crystal & space group & system & theory & Voronoi atomic spin population ρ [electrons] \\
\hline
monoclinic HfO$_{2}$ & - & zirconium at the hafnium position paired with sulfur at the oxygen position, charge -1, spin 1/2, on the O site with 3 Hf at a mean 2.08 Å, about C1 symmetry, nucleus: Hf with 7 O at 2.05 to 2.25 Å, 3.49 Å from the atom with the most spin & r²SCAN on HSE06 geometries & 0.015 \\
4H-SiC & P6$_{3}$mc, #186 & vanadium at the silicon position paired with aluminum at the silicon position, 4H polytype, charge -1, spin 1/2, on the hexagonal site of Si and the quasi-cubic site of Si, about Cs symmetry, nucleus: Si with 4 C at 1.86 to 1.89 Å, 3.1 Å from the atom with the most spin, mean of 4 alike & DD-PBE0 on HSE06 geometries & 0.008 \\
diamond-cubic Ge & Fd-3m & Sb on Ge's site next to a vacancy of Ge, at the measured lattice, charge 0, spin 1/2, about Cs symmetry, nucleus: Ge with 4 Ge at 2.45 to 2.46 Å, 4.09 Å from the atom with the most spin, mean of 2 alike & r²SCAN on HSE06 geometries & 0.037 \\
Si & - & bismuth-vacancy complex, charge -1, spin 1, about C3v symmetry, nucleus: Si with 4 Si at 2.36 to 2.37 Å, 3.92 Å from the atom with the most spin, mean of 6 alike & PBEsol on HSE06 geometries & 0.028 \\